DFT results

Calculations on the (Va_O–Va_O) defect complex in quartz (silicon(IV) oxide) (P3₂21) (charge +1, spin 1/2, about C1 symmetry, nucleus: O with 2 Si at 1.61 to 1.64 Å, 1.64 Å from the atom with the most spin, the lower in isotropic coupling's size of 2 such) with DD-PBE0 on HSE06 geometries (remark: this charge is never the stable one) yield an isotropic ¹⁷O hyperfine coupling a of -22.5 MHz, an axial ¹⁷O hyperfine coupling b (A∥ = a + 2b) of -10.5 MHz, a quadrupole coupling eQVzz/h of ¹⁷O of -5.60 MHz and a net spin on the atom (in its Voronoi cell) of 0.063 electrons. With r2SCAN on HSE06 geometries, we obtain for the point defect Tiᵢ in monoclinic hafnium(IV) oxide (charge -1, spin 1/2, about C1 symmetry, nucleus: O with 4 Hf at 2.12 to 2.24 Å, 4.53 Å from the atom with the most spin) (remark: in a test radical the isotropic part was over 25% off the all-electron value) an isotropic ¹⁷O hyperfine coupling a of -5.88 MHz and an axial ¹⁷O hyperfine coupling b (A∥ = a + 2b) of -1.53 MHz.